(Ga, F) co-substituted perovskite SrZrO₃ (1 Ga on Zr sites and 1 F on O sites per 8 formula units), lowest arrangement found, stress-free, space group P1, pseudocubic axes a ≤ b ≤ c by r²SCAN+rVV10 (remark: not checked against measurements; includes local shifts around the defects) => mean polar displacement of Zr along a 0.001 Å, mean polar displacement of Zr along b 0.006 Å, mean polar displacement of Zr along c 0.024 Å
perovskite SrZrO3 with 2 Ga for Zr and 1 O vacancy in 8 formula units, lowest arrangement found, stress-free, space group Amm2, pseudocubic axes a ≤ b ≤ c by LDA (remark: not checked against measurements; its symmetry isn't settled; includes local shifts around the defects) => mean polar displacement of Zr along a 0.009 Å, mean polar displacement of Zr along b 0.009 Å, mean polar displacement of Zr along c 0.000 Å
perovskite BaZrO3 with 1 Mg for Ba in 8 formula units, stress-free, space group Amm2, pseudocubic axes a ≤ b ≤ c by PBEsol (remark: not checked against measurements; includes local shifts around the defects) => mean polar displacement of Zr along a 0.000 Å, mean polar displacement of Zr along b 0.064 Å, mean polar displacement of Zr along c 0.064 Å